Simulation summary

According to r²SCAN+rVV10, the reaction S-S + HF → S-F + H-S of one molecule with one S-S bond in GeS2 (amorphous) (at one 2.05 Å bond picked for a low transition state and as typical, with the attacked S bonded to 1 S and 1 Ge, and the leaving S to 1 S and 1 Ge at an angle of 100° to the bond, in the product) (remark: a learned potential made the glass) has a Bader charge on S at the site of attack of 0.20 e, a partial charge (Bader) on the leaving S of -0.27 e, a Bader charge of the fluorine from the molecule of -0.65 e and a QTAIM charge of the transferred H atom of -0.01 e.